PBEsol predicts that Al replacing Si in beta-Si3N4 (No. 176) (on 1 of 12 sublattice sites) has a lattice parameter a of 7.671 Å, a c-axis length of 2.924 Å, an average of the 4 shortest interatomic distances from the doping site of 1.833 Å and a ΔV/V (per-atom volumes) of 1.611 %. r²SCAN predicts that In substituting for Zn in BaZnSbF (P4/nmm) (1 in 8) has a lattice parameter a of 4.540 Å, a c-axis length of 9.510 Å, an average of the 4 shortest interatomic distances from the doping site of 2.858 Å and a ΔV/V (per-atom volumes) of 1.556 %. PBE gives NiIrGeSi (No. 25) a lattice parameter a of 2.984 Å, a unit-cell parameter b of 3.579 Å, a c-axis length of 5.071 Å, a D_calc of 10.78 g cm⁻³, a mean distance to the closest neighbouring atom of 2.453 Å and an average distance between Ni and its 10 nearest neighbours of 2.657 Å. r²SCAN predicts that a nanosheet of AlCl3 has a lattice parameter a of 5.946 Å and an out-of-plane distance between the outermost atoms of 2.651 Å.